Calculated properties

Q: What does PET-MAD-S 1.6 (machine-learned potential) give for Au3TaSe4 (P-43m) (remark: without LO-TO splitting)?
A: The ω_max(Γ) is 256 cm^-1.

Task: estimate the PET-OMat-S (machine-learned potential) result for NbRh3 (Pm-3m) (-2% biaxial strain in the (111) plane) (remark: without LO-TO splitting).
Answer: ω_max(Γ) 242 cm^-1

Q: What does HSE12s+SOC give for InYLiCa (F-43m) (remark: without LO-TO splitting)?
A: The ω_max(Γ) is 266 cm^-1.

Q: What does EAM (force field) give for Ni2Co (I4/mmm) ((001)-plane biaxial strain: +1%, cell clamped out of plane) (remark: without LO-TO splitting)?
A: The ω_max(Γ) is 258 cm^-1.